We ran ωB97M-V/SMD//B3LYP-D4 with no outer waters on [Zr(C4H5NO4)(OH)2(H2O)2](aq) (distorted pentagonal bipyramidal, singlet, ligand bound by 1 amine N and 2 carboxyl O; ligand, in any protonation state: L-aspartate) and found that its maximum Zr–OH₂ Wiberg bond index is 0.32.